DFT results

We ran PBE+D3(BJ) on BrCsI2Pb perovskite in P4/mmm, #123 and found that its me* is 0.17 m_e.
When ordered Ge1.5Si1.5N4 in Imm2, #44 is calculated with DFT-PBE, the me* is 0.38 m_e.
When Ca4O3Se in Pm-3m, #221 is calculated with DFT-PBEsol, the me* is 0.47 m_e.
When an atomically thin sheet of BiSbSeTe2 in R3m, #160 (1 layer) is calculated with DFT (LDA), the me* is 0.09 m_e.
We ran GLLB-SC on Cd2MgS4Zn in P3m1, #156 and found that its me* is 0.21 m_e.
When ordered K0.5Na0.5I in R-3m, #166 is calculated with PW91, the me* is 0.31 m_e.
When a sheet of Mo2S3Se in P2/m (1 layer) is calculated with DFT (LDA), the me* is 0.53 m_e.
We ran DFT-PBE on CdZnMoWO8 in P2 (remark: doubtful) and found that its me* is 1.98 m_e.
We ran GLLB-SC on Ge4SSnTe4 in Cm, #8 and found that its me* is 0.19 m_e.
When As3PS12Zr2 in Pm, #6 is calculated with DFT-PBEsol, the me* is 0.78 m_e.
We ran RPBE on Ag2PbS4Si in Aem2, #39 (remark: doubtful: the gap is so narrow that the bands may be inverted) and found that its me* is 0.48 m_e.
We ran r2SCAN+D3(BJ) on InGaSSe in R3m and found that its me* is 0.16 m_e.
When Br3ClK2Pd in Amm2, #38 is calculated with DFT-PBEsol, the me* is 0.77 m_e.
We ran DFT (LDA) on Cu2GaInO4 in P-3m1, #164 and found that its me* is 0.45 m_e.
When a sheet of beta-PbO in Pbcm (2 layers) is calculated with GLLB-SC (remark: doubtful: the result may have an error that comes from the set-up or the analysis), the me* is 0.43 m_e.
When MoSTe3W in C2/m, #12 is calculated with DFT (LDA), the me* is 0.49 m_e.
We ran DFT-r2SCAN on LuNbO8ScTa in P2, #3 and found that its me* is 2.72 m_e.
We ran mBJ on Ge2InNbO8 in I-4m2, #119 and found that its me* is 2.44 m_e.
When AlGaIn2O6 in R3, #146 is calculated with AM05, the me* is 0.21 m_e.
We ran PBE+D3 on AlAsGa2P2 in P3m1, #156 (remark: doubtful) and found that its me* is 0.38 m_e.
When HgMg2Te5Zn2 in R3m, #160 is calculated with PBEsol+D3(BJ), the me* is 0.09 m_e.
We ran rev-vdW-DF2 on an atomically thin sheet of ordered WS1.5Se0.5 in Pm, #6 (1 layer) and found that its me* is 0.33 m_e.
We ran PBE+D3(BJ) on MoS4Se2W2 in Cm, #8 (remark: doubtful) and found that its me* is 0.57 m_e.
When Mg3Se2Te in Cmc21, #36 is calculated with DFT-PBEsol, the me* is 0.18 m_e.